At the r²SCAN+rVV10 level, the etch step (*O)3Si(OH) + HF(g) + NH3(g) → (*O)3SiF + H2O(g) + NH3(g) (HF replacing OH, with NH3 as the proton's relay) on amorphous SiO2 terminated by -OSi(CH₃)₃ at 2.1 nm⁻² and -OH at 2.1 nm⁻² (at the Si that starts bonded to O at 1.60, O at 1.61, O at 1.62 and O at 1.65 Å, whose 1.62 Å bond breaks, 1.45 nm² cell) (remark: this method missed its lab check on barriers; a proton is already shared or passed in the adsorbed state; one patch of a glass that a learned potential made; one site of one small amorphous model) shows an activation energy E_a with respect to the adsorbed reactant state of 1.00 eV and a largest forward energy span between any two states of the reaction profile, including desorption of 1.41 eV.